First-principles data

verbeekite (palladium diselenide), interstitial gold atom (Au_i)
functional: a hydrogen-like model (on r2SCAN's band mass)
remark: a hydrogen-like estimate
donor CTL below the CB minimum: 0.01 eV
energy separation between the deepest defect level and the nearest band edge: 0.01 eV

half-Heusler TiPtSn
functional: HSE06
theoretical E_gap: 1.31 eV

RhAs [Pnma], (101) surface
functional: r2SCAN+rVV10
surface energy γ: 1.18 J m-2

(310)-oriented BaGaAlSe4 surface [P4/nbm, tetragonal]
functional: r2SCAN+rVV10
surface energy γ: 0.49 J m-2

InCrO3 [R3c]
functional: r2SCAN+rVV10
magnetization M: 0.00 Bohr magnetons per atom

(171)-oriented LiAg3Au3 surface [Cmmm, orthorhombic]
functional: the study of adsorption in HSE06+D4 (starting from r2SCAN's structures)
HSE06-D4 adsorption energy of COOH: -0.85 eV
HSE06-D4 adsorption energy of HCOO: -1.99 eV
ΔEad(COOH) − ΔEad(HCOO) from D4-corrected HSE06: 1.133 eV

ScGeTe4 [Cmc21, orthorhombic]
functional: HSE06
theoretical E_gap: 0.00 eV

BaAs2S4 [Cc, monoclinic]
functional: HSEsol
atomic volume: 26.4 Å^3/atom

MgCr2Se4 [Fd-3m, cubic], neutral chromium-site vacancy (V_Cr)
functional: r2SCAN
change in net magnetic moment per vacancy: -6 Bohr magnetons

Mg5SeS4 [I4/mmm]
functional: the study of doping limits (r2SCAN+rVV10, against HSE06's band edges)
EC − EF at the n-type doping limit: 0.09 eV
p-type doping limit above the VBM: 0.18 eV
higher of the two doping limits, each measured into the gap from its band edge: 0.18 eV

Zr4Al3C6 [P63/mmc]
functional: r2SCAN
theoretical E_gap: 0.00 eV

(113)-oriented La2NiO4 surface [P42/ncm, tetragonal]
functional: r2SCAN
surface energy γ: 1.08 J m-2